LDA run on Sn2PI in Pmc21, #26 finished: density of states at the Fermi energy = 0.255 states/eV per atom